Calculated properties

HSE06 predicts that Rh_Co in Co2CuSi2 (space group P4/mbm, No. 127) (sublattice concentration 1/12) has a density of states within about 0.4 eV of the Fermi energy of 0.209 states/eV per atom.
r2SCAN predicts that the (100) surface of Mg3La2Co2 (space group C2/m, No. 12) (thickness t = 5.0 Å) has a net spin moment of 0.14 μB/atom.
HSE06 gives Zr_Ti in ordered Hf0.5Ti0.5Ge2 (space group C2/m, No. 12) (sublattice concentration 1/6) a density of states within about 0.4 eV of the Fermi energy of 0.394 states/eV per atom.
PBEsol predicts that the (11-20) surface of FeCo2Ni (space group R3m, No. 160) (thickness t = 7.4 Å) has a surface energy σ of 2.79 J/m².
r2SCAN+rVV10+SOC predicts that the (110) surface of Ba8Pt3Pd2 (space group C2/m, No. 12) (thickness t = 22.9 Å) (remark: doubtful: the differences between the cells may be largely numerical noise or rounding) has an E_vac − EF of 2.32 eV.
PET-MAD-S 1.6 (machine-learned potential) gives neutral B_i in CaIn3 (space group P63/mmc, No. 194) (Ca-rich limit, 24-atom supercell) a formation energy of 1.93 eV.
r2SCAN predicts that the (11-20) surface of ZrCuAl (space group P-6m2, No. 187) (thickness t = 8.4 Å) has an average distance from each atom to its closest neighbor of 2.564 Å, a film thickness measured between the outermost atomic centers of 6.669 Å and a shortest interatomic distance of 2.400 Å.
r2SCAN predicts that Pd16Se7 (space group I-43m, No. 217) has a unit-cell edge length a of 9.256 Å.
PBEsol predicts that SrSbO3 (space group R3) has a Γ-point frequency of the computational cell's topmost phonon branch of 650.7 1/cm.
LDA predicts that Al_As in La4GeAs2 (space group I-42d, No. 122) (sublattice concentration 1/8) (remark: doubtful: it includes the strain energy of another functional's geometry) has an energy of substitution of 2.85 eV.
HSE06 predicts that the (11-20) surface of Ga3BN2P2 (space group P3m1) (5.0 Å film) has an E_vac − E_VBM of 5.84 eV.
SevenNet-l3i5 (machine-learned potential) gives Mg2CdSe3 (space group Cc) an average volume per atom of 28.0 Å³ per atom.
LDA gives Na_V in α-V2O5 (space group Pmmn, No. 59) (sublattice concentration 1/8) a theoretical energy of the lowest unoccupied state relative to the highest occupied state of 0.000 eV.
HSE06 gives neutral v_Cs in double perovskite Cs2NaBiF6 (supercell size: 30 atoms) a theoretical largest Eg near the Fermi energy of 5.719 eV, a theoretical energy of the lowest unoccupied state relative to the highest occupied state of 0.000 eV, a total spin magnetic moment of the cell of 1 Bohr magnetons and a highest spin magnetic moment among all atomic sites of 0.105 Bohr magnetons.
LDA gives the (010) surface of TlInF3 (space group C2/m, No. 12) (thickness t = 8.7 Å) (remark: doubtful: it includes the strain energy of another functional's geometry) a surface energy σ of 0.44 J/m².
HSE06 predicts that Hf substituting for Nb in Nb2CSi (space group P63/mmc) (1 in 16) has a density of states within about 0.4 eV of the Fermi energy of 0.292 states/eV per atom.